{"compound": "YZnAl", "space_group": "Ima2", "method": "r2SCAN", "net magnetization [μB/atom]": 0.09}
{"compound": "BaV2F8", "space_group": "C2/m", "method": "r2SCAN+U", "net magnetization [μB/atom]": 0.00}
{"compound": "RbKRuF6", "space_group": "P312", "method": "r2SCAN", "net magnetization [μB/atom]": 0.22}
{"compound": "K3Cr2Cl7", "space_group": "I4/mmm", "method": "r2SCAN+U+rVV10", "net magnetization [μB/atom]": 0.67}
{"compound": "Pd5Cu", "space_group": "Cmmm", "method": "r2SCAN", "net magnetization [μB/atom]": 0.11}
{"compound": "LaY12In3", "space_group": "P4/mmm", "method": "r2SCAN", "net magnetization [μB/atom]": 0.00}
{"compound": "La4RuAu", "space_group": "C2/c", "method": "r2SCAN", "net magnetization [μB/atom]": 0.05}
{"compound": "K2AgUSe4", "space_group": "P2/m", "method": "r2SCAN+rVV10", "net magnetization [μB/atom]": 0.00}